Simulation summary

Sr4Nb3O10 in #139, neutral missing Nb atom (site 1 of 2), supercell of 34 atoms by r2SCAN meta-GGA → mean radial displacement of the defect's first coordination shell (positive outward) 0.120 Å, largest atomic shift in the host crystal 0.327 Å
V3P(110) slab in #82, 13.1 Å thick by HSE06 hybrid DFT (remark: doubtful: it includes the strain energy of another functional's geometry) → surface energy per unit area 2.24 J/m^2